DFT results

[1-210]-tilt symmetric grain boundary on (20-25) in hcp-Ti
functional: DFT-r2SCAN
remark: this method missed its lab check
grain-boundary energy γGB: 0.675 J m-2
excess volume per unit interface area: 0.10 Å

Σ3 (110) twist grain boundary in fcc Au
functional: DFT-r2SCAN
remark: this method missed its lab check
grain-boundary energy γGB: 0.292 J m-2
excess volume per unit interface area: 0.34 Å